Simulation summary

Pd4Pt (No. 87), (110) surface, 8.7 Å thin film | HSE12s | calculated band gap: 0.00 eV
Cd8S6SeTe (No. 6) | TM | calculated band gap: 0.30 eV